First-principles data

gas-phase reaction TiH → Ti + H by a collision-limit estimate on CCSD(T)//PBE0-D3(BJ) (remark: not checked against measurements; a ground state's spin is unsure; a large T1 diagnostic) → upper bound on log10(k∞/s⁻¹) at 200 °C -8.1, upper bound on log10(k∞/s⁻¹) at 300 °C -4.1, upper bound on log10(k∞/s⁻¹) at 400 °C -1.2